According to DFT-PBEsol, BiBr2CdCl4Rb (C2) has a formation energy of -1.27 eV/atom.

At the rev-vdW-DF2 level, BiSiTe3 (P-31m) shows a formation energy of -0.18 eV/atom.